First-principles data

NCCN adsorbed on Mo(110) was studied in optB88-vdW//rev-vdW-DF2 (remark: the same calculation in rev-vdW-DF2 missed its lab check), where its formation energy E_f with respect to gaseous NH₃, CH₄ and H₂ equals 1.96 eV.
a slab model of the orthorhombic Pca21 HfO₂ (011) surface (free-standing, 7 cation layers) (polar axis [001], no adsorbates) was studied in r2SCAN+rVV10 (remark: not checked against measurements; it may have no barrier to the lower form; only metastable; the k-mesh can miss a band edge), where its electron affinity (EA) based on the bulk conduction band edge, on the face with positive polarisation charge equals 0.38 eV and its electron affinity χ of the negatively poled surface, referenced to the bulk conduction band minimum equals 2.45 eV.
Within r²SCAN, an O atom (bonded to 3 In and 1 Zn; 2.59 Å from the defect) at interstitial H (charge +1; as a hydroxyl; nearest metals Zn at 2.3 Å, In at 2.6 Å, In at 2.8 Å, Ga at 2.8 Å and Zn at 3.3 Å) in amorphous In-Ga-Zn oxide (In:Ga:Zn = 1:1:2) (remark: not checked against measurements; a learned potential made the glass; without the cell's charged background, about 0.2 eV higher per unit of positive charge; with the core hole its sign may differ) is found to have an O 1s XPS binding energy shift (initial-state approximation) referenced to the mean of all O sites in the defect-free film of 0.36 eV and an O 1s binding energy shift without final-state effects, relative to the same atom in the absence of the defect of 0.11 eV.
Within r2SCAN+rVV10, Ge(100)-p(2×2) + 12.5 O/nm², adsorbed on the bare buckled-dimer surface (1.28 nm² supercell) (remark: a rebuilt layer, which a real surface needn't reach; this method missed its lab check on level shifts) is found to have a vacuum level shift relative to the unmodified surface, referenced to the electrostatic potential deep in the slab of 0.16 eV.
C_O in α-aluminium oxide (R-3c, no. 167) (relaxed off-site C, interstitial–vacancy-like configuration, defect charge +4) was studied in HSE, where its on-site force constant of C along the softest direction equals 11.2 eV/Å², its on-site force constant of C along the intermediate principal axis equals 44.0 eV/Å² and its on-site IFC of C (stiffest axis) equals 47.4 eV/Å².
Within r²SCAN, an excess La atom in non-crystalline Si₃N₄ (charge state +1, averaged over the lowest-energy site in each cell) (remark: a learned potential made the glass; the guest binds to a flaw of the glass in some cells) is found to have a La Bader charge of 2.07 e and a total spin moment M_tot of 0 Bohr magnetons.
Within r2SCAN+rVV10, layered hexagonal (held flat) Ga0.75Sc0.25N with compensating vacancies on 2.08% of the cation sites and compensating vacancies on 2.08% of the N sites (fully relaxed, single Ga₃₅Sc₁₂N₄₇ SQS) is found to have an effective coordination number around Ga of 3.9, a mean interatomic distance from Ga to its bonded neighbors of 1.978 Å, an effective coordination number around Sc of 4.4, a mean interatomic distance from Sc to its bonded neighbors of 2.105 Å, an effective coordination number around N of 3.9 and a mean interatomic distance from N to its bonded neighbors of 2.006 Å.
Within B2GP-PLYP-D3(BJ)//ωB97X-D3(BJ), the gas-phase DI channel e⁻ + CHF₂O → 2e⁻ + HCOF⁺ + F (parent molecule: difluoromethoxy radical) (remark: not checked against measurements) is found to have a thermochemical threshold Eth(0 K) of 13.30 eV.
Within r²SCAN, an O atom (bonded to 1 In and 2 Zn; 3.18 Å from the defect) at an O vacancy (charge 0; the missing O was bonded to 1 In and 2 Zn; nearest metals In at 1.7 Å, Zn at 1.7 Å, Zn at 2.6 Å, In at 3.5 Å and In at 3.6 Å) in a-In-Zn-O (cation ratio In:Zn = 5:1) (remark: not checked against measurements; a learned potential made the glass; with the core hole its sign may differ) is found to have an O 1s XPS binding energy shift (initial-state approximation) referenced to the mean of all O sites in the defect-free film of -0.36 eV and an O 1s binding energy shift without final-state effects, relative to the same atom in the absence of the defect of 0.08 eV.
interstitial F in the Ir(111) subsurface (1.7 F nm⁻², minimum-energy site for 2.15 Å ≤ depth ≤ 4.3 Å) was studied in rev-vdW-DF2, where its largest host-lattice atomic displacement u_max equals 0.68 Å and its host strain energy E_strain equals 3.25 eV.
Within RPBE//r2SCAN+rVV10, the reaction Si* + F* + HCOOH(g) → Si(HCOO)* + HF(g) at a top Si atom (originally bonded to 3 O and 1 F) on α-cristobalite SiO₂(101) at a surface fluorine density of 4.9 nm⁻² (1.63 nm² supercell) (remark: not checked against measurements) is found to have a reaction energy of the ligand uptake step of 0.70 eV.
Within B2GP-PLYP-D3(BJ)//ωB97X-D3(BJ), gaseous ScCl3(NCMe) (name: (acetonitrile)trichloroscandium) (remark: not checked against measurements) is found to have an IP_vert of 10.46 eV, an adiabatic ionisation potential (AIP) of 9.78 eV, an EA_vert of 0.05 eV, an adiabatic electron affinity (AEA) of 1.28 eV and a VDE of the anion of 2.72 eV.
Within RPBE-D3//r2SCAN+rVV10, In(acac)3 adsorbed on amorphous InGaZnO4 with 6.9 OH per nm² (molecularly adsorbed at 0.43 per nm²) (remark: not checked against measurements; partly dissociated, with a bond stretched by over 18%; one small patch, and a learned potential made the glass; the surface is metastable, as it has a lower form; a bond of the surface opens) is found to have a binding energy to the surface (negative if bound) of -1.76 eV.
Within LAK + Boltzmann transport with a constant mean free path, palladium triphosphide (Im-3, no. 204) (cell and coordinates from the r²SCAN meta-GGA) (remark: the same calculation in r2SCAN missed its lab check) is found to have an apparent carrier density 1/(e·abs(⟨RH⟩)) at 295 K of 1.18 ×10²² cm⁻³ and a carrier Hall mobility normalised to a mean free path of 1 nm at 295 K of 2.04 cm²/Vs.
Within LAK on r2SCAN geometries, an In atom (bonded to 6 O at 2.02 to 2.36 Å) in a-In-Ga-O (cation ratio In:Ga = 1:2) (quenched, defect-free, sample ID 1) (remark: such values missed their lab check, which had only other elements; a learned potential made the glass) is found to have a C_Q(¹¹⁵In) of -326 MHz.
MeOH adsorbed on a free monolayer of WS2 (molecularly adsorbed at 0.72 per nm²) was studied in r2SCAN+rVV10, where its E_def(surface) equals 0.00 eV, its adsorbate preparation energy equals 0.00 eV, its interaction energy of the deformed adsorbate and surface equals -0.23 eV, its non-local dispersion part of the adsorption energy equals -0.14 eV, its change in vibrational zero-point energy (ZPE) due to adsorption equals 0.02 eV and its maximum adsorbate vibrational wavenumber (harmonic approximation) equals 3807 cm^-1.
oxygen atom replacing bismuth in a free-standing BiOCl monolayer was studied in dielectric-dependent range-separated hybrid r2SCAN (remark: such values missed their lab check), where its E(0/-) - E_VBM equals 1.26 eV, its E_CBM - E(0/-) equals 3.67 eV, its position of the 0/-1 defect transition level relative to E_vac equals -7.54 eV, its E(-/2-) - E_VBM equals 2.88 eV, its E_CBM - E(-/2-) equals 2.05 eV and its position of the -1/-2 defect transition level relative to E_vac equals -5.92 eV.
Within r2SCAN+rVV10, the clean CoSi₂(111) surface terminated by a Si-Co-Si trilayer (1.10 nm² supercell) is found to have a work function of 5.33 eV.
the gas-phase dissociation InCl2(OEt)⁻ → InCl(OEt) + Cl⁻ was studied in ωB97M-V//ωB97X-D3(BJ) (remark: not checked against measurements), where its dissociation energy D_0 equals 2.27 eV.
The reaction MoCl5 → MoCl4* + Cl* at a full inhibitor layer of 1-hexene (bound by BuCHCH2 → C6H11* + ½ H2; 3.4 per nm²), less one molecule per cell, on bare W(110) (1.48 nm² cell, gas at 10 Pa) was studied in transition-state theory on rev-vdW-DF2//r2SCAN+rVV10 (remark: not checked against measurements; an unconfirmed saddle; the inhibitors move aside, over an unknown barrier; with estimated vibrations), where its Arrhenius activation energy of the surface reaction starting from the adsorbed state at 400 °C equals 0.16 eV, its lg(k/s⁻¹) for the reaction starting from the adsorbed state, 400 °C equals 12.0, its log10(k_rev/s⁻¹) at 400 °C equals 11.2 and its log10 of the gross forward rate per site in s⁻¹ at 400 °C, not corrected for the reverse reaction equals 4.1.
Within r2SCAN with HSE06 band edges, N_C in diamond (carbon) (remark: such peaks were too low in GaN; this method missed its lab check on levels) is found to have a peak photon energy emitted if hole capture by the 0 charge state is radiative of 2.25 eV.
An O atom (bonded to 2 In and 2 Zn; 3.98 Å from the defect) at an O vacancy holding one H (charge -1; as H on metal; the missing O was bonded to 2 In, 1 Ga and 1 Zn; nearest metals In at 1.8 Å, In at 1.9 Å, In at 2.7 Å, In at 3.3 Å and Ga at 3.6 Å) in amorphous In-Ga-Zn oxide (In:Ga:Zn = 5:1:3) was studied in HSE06 on r2SCAN geometries (remark: such values missed their lab check; a learned potential made the glass; it may ionize in a larger cell; metals trap two of the electrons, and in HSE06 such forms are almost never as stable as charge +1), where its ¹⁷O quadrupolar coupling constant C_Q equals -2.16 MHz.
diffusion of the Si self-interstitial along the (131) twin boundary in C54 TiSi2 (with a the shortest axis and c the longest) was studied in r²SCAN (remark: not checked against measurements), where its point-defect segregation energy from bulk TiSi₂ (negative if exothermic) equals -0.17 eV.
Within r2SCAN+rVV10, pyrrole adsorbed on bare TiN(100) (molecularly adsorbed at 0.86 per nm²) is found to have an E_def(surface) of 0.05 eV, an adsorbate preparation energy of 0.01 eV, an interaction energy of the deformed adsorbate and surface of -0.85 eV and a non-local dispersion part of the adsorption energy of -0.40 eV.